Task: estimate the r²SCAN result for radium azide (Ra(N₃)₂) (No. 97).
Answer: total magnetic moment per atom 0.00 μB/atom

Task: estimate the r2SCAN+rVV10 result for O₄Sb₂Sr (No. 5).
Answer: total magnetic moment per atom 0.00 μB/atom